Ga7AlAs8 in F-43m, interstitial Ti, an ordered alloy; DD-RSH-CAM (remark: a lower state may be missing; this method missed its lab check on levels); zero phonon line (electron capture at charge +2) 0.94 eV; relaxation energy (electron capture at charge +2) 0.14 eV; mean phonon energy (electron capture at charge +2) 25 meV; lower bound on the Huang Rhys factor (electron capture at charge +2) 5.6; classical barrier to nonradiative capture (electron capture at charge +2) 1.15 eV; emission peak if radiative (electron capture at charge +2) 0.80 eV
InAl3As4 in P-43m, Ru in an interstitial position (Ru_i), ordered phase of the alloy; DD-RSH-CAM (remark: a lower state may be missing; this method missed its lab check on levels); zero phonon line (electron capture at charge +1) 1.47 eV; relaxation energy (electron capture at charge +1) 0.23 eV; mean phonon energy (electron capture at charge +1) 27 meV; lower bound on the Huang Rhys factor (electron capture at charge +1) 8.6; classical barrier to nonradiative capture (electron capture at charge +1) 1.69 eV; emission peak if radiative (electron capture at charge +1) 1.24 eV
HfO2 in Pca21, interstitial Mn; HSE06 (remark: a lower state may be missing; this method missed its lab check on levels); zero phonon line (electron capture at charge +3) 3.66 eV; relaxation energy (electron capture at charge +3) 1.55 eV; mean phonon energy (electron capture at charge +3) 78 meV; lower bound on the Huang Rhys factor (electron capture at charge +3) 19.9; classical barrier to nonradiative capture (electron capture at charge +3) 0.72 eV; emission peak if radiative (electron capture at charge +3) 2.11 eV
zinc-blende GeSi, substitutional K impurity at the Ge site (KGe); HSE06 (remark: not converged with the cell's size); zero phonon line (hole capture at charge -1) 0.70 eV; relaxation energy (hole capture at charge -1) 0.12 eV; mean phonon energy (hole capture at charge -1) 33 meV; lower bound on the Huang Rhys factor (hole capture at charge -1) 3.6; classical barrier to nonradiative capture (hole capture at charge -1) 0.73 eV; emission peak if radiative (hole capture at charge -1) 0.58 eV
zircon-type ZrSiO4, Ag in an interstitial position (Ag_i); HSE06 (remark: a lower state may be missing; the carriers may be the host's own; this method missed its lab check on levels); zero phonon line (electron capture at charge +2) 5.19 eV; relaxation energy (electron capture at charge +2) 1.18 eV; mean phonon energy (electron capture at charge +2) 74 meV; classical barrier to nonradiative capture (electron capture at charge +2) 3.39 eV; emission peak if radiative (electron capture at charge +2) 4.00 eV; emission width at 300 K (electron capture at charge +2) 0.74 eV
tetragonal lead(II) titanate in P4mm, substitutional Ag impurity at the Pb site (AgPb); r2SCAN with HSE06 band edges + a polaron self-interaction correction (remark: a charge may not be stable; this method missed its lab check on levels); zero phonon line (electron capture at charge 0) 2.52 eV; relaxation energy (electron capture at charge 0) 1.47 eV; mean phonon energy (electron capture at charge 0) 44 meV; lower bound on the Huang Rhys factor (electron capture at charge 0) 33.2; classical barrier to nonradiative capture (electron capture at charge 0) 0.19 eV; emission width at 300 K (electron capture at charge 0) 0.72 eV
MgZn7Se8 in F-43m, substitutional Mo impurity at the Mg site (MoMg), ordered phase of the alloy; HSE06; zero phonon line (electron capture at charge +2) 1.54 eV; relaxation energy (electron capture at charge +2) 0.41 eV; mean phonon energy (electron capture at charge +2) 23 meV; lower bound on the Huang Rhys factor (electron capture at charge +2) 17.7; classical barrier to nonradiative capture (electron capture at charge +2) 0.78 eV; emission peak if radiative (electron capture at charge +2) 1.13 eV
magnesium aluminium oxide spinel in Fd-3m, substitutional Sb impurity at the Mg site (SbMg); r2SCAN with HSE06 band edges; zero phonon line (electron capture at charge +2) 4.40 eV; relaxation energy (electron capture at charge +2) 1.26 eV; mean phonon energy (electron capture at charge +2) 90 meV; lower bound on the Huang Rhys factor (electron capture at charge +2) 13.9; classical barrier to nonradiative capture (electron capture at charge +2) 1.96 eV; emission width at 300 K (electron capture at charge +2) 0.82 eV
zinc-blende ZnS, Mo in an interstitial position (Mo_i); r2SCAN with HSE06 band edges (remark: a lower state may be missing); zero phonon line (electron capture at charge +2) 1.74 eV; relaxation energy (electron capture at charge +2) 0.30 eV; mean phonon energy (electron capture at charge +2) 28 meV; lower bound on the Huang Rhys factor (electron capture at charge +2) 10.6; classical barrier to nonradiative capture (electron capture at charge +2) 1.73 eV; emission width at 300 K (electron capture at charge +2) 0.31 eV